[PBE] Al5PAs4 (R3m): min. optical phonon freq. at Γ (imag. as negative) = 52.93 cm^-1
[revPBE] (11-20) rhombohedral CoNiSi4 surface (R-3m), film thickness 7.5 Å: workfunction = 4.86 eV
[PBEsol] (001) delta-HfN surface, film thickness 13.6 Å: workfunction = 2.36 eV; vs experimental value: HfN (Fm-3m): work function = 3.7 eV
[HSE06] ZnSe, (110) thin film, approx. thickness 12 Å, S instead of the outermost Se: electron affinity = 3.71 eV
[r2SCAN+D3(BJ)] orthorhombic NaAlTe2 (Amm2), neutral antisite aluminum on the sodium sublattice, 36-atom supercell, elemental reference states (remark: doubtful: it includes the strain energy of another functional's geometry): defect formation enthalpy ΔHf = 0.40 eV
[SCAN] wurtzite AlN, neutral native aluminum interstitial, supercell size: 48 atoms: net spin magnetic moment per cell = 1 μ_B, maximum spin magnetic moment on a single atom = 0.040 μ_B
[WC] cubic ordered Ta0.25Nb0.75 (Fm-3m): DOS within ~0.2 eV of EF = 1.509 states/eV per atom, average electron speed at the Fermi level = 5.223 10⁵ m/s
[WC] Nb2GaC MAX phase, phosphorus on the carbon site, sublattice concentration 1/8 (remark: doubtful: it includes the strain energy of another functional's geometry): substitution energy E_sub = 1.49 eV
[r2SCAN] (110) cubic GaAs surface, film thickness 16.0 Å: average nearest-neighbour interatomic distance = 2.442 Å, slab thickness between the outermost nuclei = 14.51 Å, minimum distance between any two atoms = 2.422 Å
[PBEsol] (111) cubic NiSi2 surface (Fm-3m), film thickness 9.3 Å: surface formation energy = 1.21 J/m^2
[PBEsol] (010) orthorhombic Fe2Co surface (Fmmm), film thickness 4.0 Å: surface formation energy = 2.64 J/m^2
[PBEsol] monoclinic ordered In0.75Al0.25N (Pm), carbon on the nitrogen site (next to 1 Al and 3 In), sublattice concentration 1/16 (remark: doubtful: the moment doesn't fit the electron count, so bands are partly filled on this k-mesh): calculated energy gap between occupied and unoccupied states = 0.000 eV